DFT results

According to RPBE, the (100) face of Mn4N3 (space group I4/mmm) has a hydrogen adsorption energy calculated with the RPBE functional of -0.02 eV, an OH adsorption energy using the revised PBE functional of Hammer, Hansen and Nørskov of 0.04 eV and an E_ads(H) − E_ads(OH) (RPBE) of -0.06 eV.
According to RPBE, the (201) face of Pd8Ga2P (space group C2/m) has a hydrogen adsorption energy calculated with the RPBE functional of -0.12 eV, an OH adsorption energy using the revised PBE functional of Hammer, Hansen and Nørskov of 0.48 eV and an E_ads(H) − E_ads(OH) (RPBE) of -0.60 eV.
According to RPBE, the (110) face of A15 Nb3Te has a hydrogen adsorption energy calculated with the RPBE functional of -0.78 eV, a nitrogen adsorption energy calculated with the RPBE functional of -2.04 eV and a difference in energy of adsorption (H minus N) at the GGA-RPBE level of 1.26 eV.
According to RPBE, the (111) surface of LiPd6Pt (space group Fm-3m) has a hydrogen adsorption energy calculated with the RPBE functional of -0.55 eV, a sulfur adsorption energy calculated with the RPBE functional of -1.69 eV and a difference in energy of adsorption (H minus S) at the GGA-RPBE level of 1.15 eV.
At the RPBE level, NdMg12 (space group I4/mmm) shows a hydrogen adsorption energy calculated with the RPBE functional of -0.40 eV.
At the RPBE level, the (10-11) surface of La3Rh2 (space group R-3) shows a hydrogen adsorption energy calculated with the RPBE functional of -0.61 eV, a CO adsorption energy using the revised PBE functional of Hammer, Hansen and Nørskov of -1.496 eV and an E_ads(H) − E_ads(CO) (RPBE) of 0.89 eV.
According to RPBE, the (10-10) surface of ZnTi4N3 (space group P63/mmc) has a hydrogen adsorption energy calculated with the RPBE functional of -0.84 eV, a nitrogen adsorption energy calculated with the RPBE functional of -1.63 eV and a difference in energy of adsorption (H minus N) at the GGA-RPBE level of 0.794 eV.
At the RPBE level, the (0001) surface of GaHf3N2 (space group P63/mmc) (slab: large) shows a hydrogen adsorption energy calculated with the RPBE functional of -1.181 eV.
At the RPBE level, the (001) face of ZrFe2P2 (space group I4/mmm) shows a hydrogen adsorption energy calculated with the RPBE functional of -0.34 eV, a nitrogen adsorption energy calculated with the RPBE functional of -0.78 eV and a difference in energy of adsorption (H minus N) at the GGA-RPBE level of 0.442 eV.
According to RPBE, the (100) face of holmium(III) selenide (Ho2Se3) (space group Fddd) has a hydrogen adsorption energy calculated with the RPBE functional of 1.29 eV.
According to RPBE, the (110) face of chalcopyrite copper aluminum disulfide (space group I-42d) has a hydrogen adsorption energy calculated with the RPBE functional of 0.60 eV.
According to RPBE, the (021) face of Ag3InSb2 (space group Cmcm) (remark: relaxed again to a volume 9% larger than its try's) has a hydrogen adsorption energy calculated with the RPBE functional of 0.27 eV, a sulfur adsorption energy calculated with the RPBE functional of -0.28 eV and a difference in energy of adsorption (H minus S) at the GGA-RPBE level of 0.54 eV.